First-principles data

According to DFT (r2SCAN), N at the Σ13 (510)[001] symmetric tilt grain boundary in bcc W (interstitial, 1.3 solute atoms per nm²) has a shortest N-W distance of 1.93 Å, a Bader charge of the N solute of -1.53 e and an expansion normal to the boundary, relative to the clean one of 0.04 Å.
At the DFT (r2SCAN) level, interstitial N in W2C (P-31m) (most stable site, N takes a site of C and pushes that atom out, N next to 6 W, host C displaced off the lattice sites) shows a shortest N-W distance of 2.10 Å and a distance of N from the nearest ideal C site (a vacated one) of 0.04 Å.